GGA-PBEsol run on NiGe, (001) film, about 9 Å thick, with Al for the outermost Ge finished: work function = 4.09 eV
PBE+D3 run on BiSb3Se2Te4 in Cm, sheet, 1 layer (remark: doubtful: it includes the strain energy of another functional's geometry) finished: formation energy = -0.15 eV per atom
GGA-PBEsol run on CaZn4Cu in Cmmm finished: formation energy = -0.23 eV per atom
GGA-PBE run on ε-iron monosilicide (0 0 1) surface in P2_13, 6.6 Å film (remark: doubtful) finished: work function = 4.67 eV